ordered Na0.5Li0.5Cl (P4/mmm) (-4.5% biaxial strain in the (001) plane) was studied in DFT (PBE), where its strain energy per atom equals 18.57 meV/atom and its average of the two in-plane principal stresses (tension taken as positive) equals -3.542 GPa.
Within hybrid DFT (HSE06), cubic LaAlO3 (at 6 GPa) is found to have a calculated energy gap of 5.01 eV. As measured, LaAlO3 (perovskite, R-3c) at ambient pressure has a band gap of 5.6 eV.
Within revPBE+D3(BJ), In4GaAs2Bi3 (I-4m2) (on the lattice of In4GaAs2Sb3) (remark: doubtful) is found to have a D(E) averaged from about 0.2 eV below to about 0.2 eV above E_F of 0.097 states/eV per atom.
Within DFT (PBE), ScGaAl2N4 (Cm) (+1.6% biaxial strain in the (010) plane) is found to have a static dielectric constant ε_0 of 11.1.
Within DFT-LDA, PbGeSSe (Amm2) is found to have a CBM effective mass of 0.18 m0.
Within DFT (PBE), Hf4CoP (P4/mcc) is found to have a mean atomic volume of 17.9 Å^3/atom.
Ni4GeSi3 (Pm) (+1% uniaxial strain along [010]) was studied in DFT (PBEsol), where its D(E) averaged from about 0.2 eV below to about 0.2 eV above E_F equals 0.267 states/eV per atom, its strain energy per atom equals 0.451 meV/atom and its uniaxial stress (+ tensile, − compressive) equals 1.353 GPa.
Within DFT (PBEsol), AgInSe2 (P3m1) is found to have a ΔE_f of -0.30 eV per atom. When AgInSe2 (I-42d) is measured, the formation enthalpy is -241.8 kJ/mol.